DFT results

## TiC (titanium carbide) [Fm-3m, cubic], substitutional vanadium on the Ti site, chemical potentials bounded by the elemental phases or spontaneous vacancy formation, competing compounds not considered
PBEsol on r²SCAN geometries results
remark: not checked against measurements
V impurity formation energy in the Ti-rich limit, referenced to bulk V: -0.52 eV
V impurity formation energy in the C-rich limit, referenced to bulk V: -1.19 eV

## Ti2N (dititanium nitride) [P42/mnm, tetragonal], Br bound to the N vacancy, Br neighboring 6 Ti, incl. N vacancy formation, μ_Br from Br2(g), μ_N from pure N
RPBE on rescaled r²SCAN geometries results
remark: not checked against measurements
energy of solution ΔE_sol (ZPE not included): 6.20 eV
heat of solution with the ZPE correction calculated in r2SCAN: 6.24 eV

## RuTi [Pm-3m, cubic], substitutional Sb on the Ti site, chemical potentials bounded by the elemental phases or spontaneous vacancy formation, competing compounds not considered
r²SCAN results
remark: not checked against measurements
Sb impurity formation energy in the Ru-rich limit, referenced to bulk Sb: -0.53 eV
Sb impurity formation energy in the Ti-rich limit, referenced to bulk Sb: 1.17 eV

## CoSi2 (cobalt disilicide) [Fm-3m, cubic], interstitial He atom, most favorable site, He coordination: 8 Si + 6 Co, reference state: He(g)
PBEsol on rescaled r²SCAN geometries results
remark: not checked against measurements
energy of solution ΔE_sol (ZPE not included): 1.79 eV
heat of solution with the ZPE correction calculated in r2SCAN: 1.92 eV

## N3Ta4 [I4/mmm, tetragonal], interstitial Pt atom, rock-salt (B1) derivative with ordered vacancies
optB86b-vdW on r²SCAN geometries results
remark: not checked against measurements
dissolution energy of Pt, referenced to bulk Pt: 4.40 eV

## Ni3Si (trinickel silicide) [Pm-3m, cubic], substitutional Ta on the Ni site
RPBE on r²SCAN geometries results
remark: not checked against measurements
solution energy of Ta relative to bulk Ta and bulk Ni: 0.88 eV

## an extra Rh atom in amorphous Zn2SiO4, charge 0, mean over cells' lowest sites
DD-PBE0 on r²SCAN geometries results
remark: not checked against measurements; a learned potential made the glass; the glass settled further in some cells
solution energy relative to a free Rh atom: -1.95 eV

## NiSi2 (nickel disilicide) [Fm-3m, cubic], substitutional Be on the Ni site
r²SCAN results
remark: not checked against measurements
solution energy of Be relative to bulk Be and bulk Ni: 2.31 eV

## HfC (hafnium carbide) [Fm-3m, cubic], substitutional Ni on the Hf site
optB86b-vdW on r²SCAN geometries results
remark: not checked against measurements
solution energy of Ni relative to bulk Ni and bulk Hf: 5.89 eV

## La2O3 with an amorphous structure, one He atom, guest in the most stable position of one cell, its centre 2.68 Å from the nearest atom of the empty glass, nearest guest–host pair He–O at 2.75 Å
PBE0-D3(BJ) on r²SCAN+rVV10 geometries results
remark: not checked against measurements; a learned potential made the glass
solution energy (relative to the free gas, negative if bound): 0.11 eV

## added Ge atom in a-W39Si23N38, relaxed from the largest voids, site-averaged
PBEsol on r²SCAN geometries results
remark: not checked against measurements; a learned potential made the glass; the glass settled further at some sites
E_sol (ref. bulk Ge): 0.52 eV

## N3Nb4 [I4/mmm, tetragonal], substitutional Mn on the Nb site, lowest-energy inequivalent site, rich limits bounded by the elemental phases or spontaneous vacancy formation, competing compounds not considered
PBEsol on r²SCAN geometries results
remark: not checked against measurements
Mn impurity formation energy in the Nb-rich limit, referenced to bulk Mn: 2.02 eV
Mn impurity formation energy in the N-rich limit, referenced to bulk Mn: -0.01 eV

## Nb2N (diniobium nitride) [P-31m, trigonal], substitutional Bi on the Nb site
RPBE on r²SCAN geometries results
remark: not checked against measurements
solution energy of Bi relative to bulk Bi and bulk Nb: 4.66 eV

## IrSi [Pnma], Be on Ir's site, rich limits set by the pure elements or spontaneous vacancies, ignoring other compounds
PBEsol on r²SCAN geometries results
remark: not checked against measurements
Be impurity formation energy in the Ir-rich limit, referenced to bulk Be: 1.10 eV
Be impurity formation energy in the Si-rich limit, referenced to bulk Be: -0.36 eV

## Rh interstitial in a-SiBCN with 8% H, q = +1, midgap Fermi level, mean over the most stable site in each supercell
r²SCAN+rVV10 on r²SCAN geometries results
remark: not checked against measurements; the glass is a bond-switching model; the guest binds to a flaw of the glass in some cells; charge or spin leaves the guest in some cells; an electronic state is unsure; the glass settled further in some cells
E_sol (ref. bulk Rh): 0.18 eV
solution energy relative to a free Rh atom: -5.61 eV

## RuO2 (ruthenium dioxide) [P42/mnm, tetragonal], F bound to the Ru vacancy, F in a Ru vacancy surrounded by 2 Ru and 2 O, O host atoms displaced from ideal sites, vacancy creation included, F supplied from F2 gas, removed Ru to pure Ru
PBEsol on rescaled r²SCAN geometries results
remark: not checked against measurements; run without spin, though r2SCAN would give the crystal moments
energy of solution ΔE_sol (ZPE not included): 2.92 eV
heat of solution with the ZPE correction calculated in r2SCAN: 2.95 eV

## Nb2O5 with an amorphous structure, one N2 molecule, guest in the most stable position of one cell, its centre 2.4 Å from the nearest atom of the empty glass, nearest guest–host pair N–O at 2.61 Å
PBE0-D3(BJ) on r²SCAN+rVV10 geometries results
remark: not checked against measurements; a learned potential made the glass
solution energy (relative to the free gas, negative if bound): 0.02 eV

## TaN (tantalum nitride) [P-6m2, hexagonal], substitutional Rh on the Ta site, chemical potentials bounded by the elemental phases or spontaneous vacancy formation, competing compounds not considered
r²SCAN results
remark: not checked against measurements
Rh impurity formation energy in the Ta-rich limit, referenced to bulk Rh: 3.77 eV
Rh impurity formation energy in the N-rich limit, referenced to bulk Rh: 1.12 eV

## AlNTi2 [P63/mmc, hexagonal], substitutional Nb on the Ti site
PBEsol on r²SCAN geometries results
remark: not checked against measurements
solution energy of Nb relative to bulk Nb and bulk Ti: 0.85 eV

## Os (osmium) [P63/mmc, hexagonal], F bound to a monovacancy, F coordination: 3 Os, incl. E_f(vacancy), F source: F2 gas
r²SCAN results
remark: not checked against measurements
energy of solution ΔE_sol (ZPE not included): 2.94 eV
ZPE-corrected solution energy: 2.97 eV

## Ti2AlC [P63/mmc], F trapped at a vacancy of Ti, F next to 3 Ti, one Al atom moved from its own site to a site of Ti, including the vacancy's formation, F taken from F2 gas, removed Ti referred to the pure element
PBEsol on rescaled r²SCAN geometries results
remark: not checked against measurements
energy of solution ΔE_sol (ZPE not included): -0.27 eV
heat of solution with the ZPE correction calculated in r2SCAN: -0.24 eV

## Ta (tantalum) [Im-3m, cubic], substitutional Li dopant
RPBE on r²SCAN geometries results
remark: not checked against measurements
dissolution energy of Li, referenced to bulk Li: 1.52 eV

## Ti3SiC2 (titanium silicon carbide) [P63/mmc, hexagonal], substitutional Mn on the Si site
optB86b-vdW on r²SCAN geometries results
remark: not checked against measurements
solution energy of Mn relative to bulk Mn and bulk Si: 1.73 eV

## TaB2 [P6/mmm], Re on Ta's site
optB86b-vdW on r²SCAN geometries results
remark: not checked against measurements
solution energy of Re relative to bulk Re and bulk Ta: 2.66 eV

## an extra W atom in porous organosilicate glass (SiCOH) with two methyl groups to three Si, charge +2, Fermi level at mid-gap, mean over cells' lowest sites
r²SCAN+rVV10 on r²SCAN geometries results
remark: not checked against measurements; the glass is a bond-switching model
E_sol (ref. bulk W): 7.55 eV
solution energy relative to a free W atom: -0.81 eV

## N2TaTi [I41/amd, tetragonal], interstitial Sn atom, alloy with an ordered atomic arrangement
optB86b-vdW on r²SCAN geometries results
remark: not checked against measurements; it pushes an atom of N off its site
dissolution energy of Sn, referenced to bulk Sn: 12.94 eV

## added Co atom in a-Ge2As3Se5, q = +1, midgap Fermi level, mean over the most stable site in each supercell
PBEsol on r²SCAN geometries results
remark: not checked against measurements; a learned potential made the glass; the guest binds to a flaw of the glass in some cells
E_sol (ref. bulk Co): 0.47 eV
solution energy relative to a free Co atom: -5.35 eV

## AlCTa2 [P63/mmc, hexagonal], substitutional Bi on the Ta site
optB86b-vdW on r²SCAN geometries results
remark: not checked against measurements
solution energy of Bi relative to bulk Bi and bulk Ta: 5.02 eV

## Sn interstitial in a-SiOCN with 11% H, q = +1, midgap Fermi level, mean over the most stable site in each supercell
DD-PBE0 on r²SCAN geometries results
remark: not checked against measurements; the glass is a bond-switching model
solution energy relative to a free Sn atom: -0.90 eV

## added Ag atom in a-La2Si2O7, q = -1, midgap Fermi level, mean over the most stable site in each supercell
DD-PBE0 on r²SCAN geometries results
remark: not checked against measurements; a learned potential made the glass
solution energy relative to a free Ag atom: 1.15 eV

## AlSc [Pm-3m, cubic], substitutional Pt on the Al site, chemical potentials bounded by the elemental phases or spontaneous vacancy formation, competing compounds not considered
RPBE on r²SCAN geometries results
remark: not checked against measurements
Pt impurity formation energy in the Sc-rich limit, referenced to bulk Pt: -2.19 eV
Pt impurity formation energy in the Al-rich limit, referenced to bulk Pt: -1.32 eV

## IrO2 (iridium oxide) [P42/mnm, tetragonal], interstitial Mg atom
r²SCAN results
remark: not checked against measurements
dissolution energy of Mg, referenced to bulk Mg: -0.79 eV